Simulation summary

strontium platinum zinc germanide (Sr2PtZnGe2) in #59 was studied in r2SCAN+rVV10, where its ρ_calc equals 6.69 g cm⁻³, its energy of cohesion equals 4.05 eV per atom and its density of states at the Fermi energy equals 0.484 per eV per atom. Within r2SCAN, ruthenium osmium silicide (RuOsSi2) in #225 is found to have a ρ_calc of 11.53 g cm⁻³, an energy above the convex hull of competing phases of 17 meV per atom, an energy of cohesion of 6.41 eV per atom and a density of states at the Fermi energy of 0.12 per eV per atom. beryllium zirconium nitride (Be2ZrN2) in #194 was studied in r2SCAN+rVV10, where its ρ_calc equals 5.32 g cm⁻³ and its energy of cohesion equals 5.98 eV per atom. rubidium tin vanadium oxide (RbSnVO4) in #143 was studied in r2SCAN+rVV10, where its ρ_calc equals 3.81 g cm⁻³, its energy above the convex hull of competing phases equals 68 meV per atom and its energy of cohesion equals 5.15 eV per atom.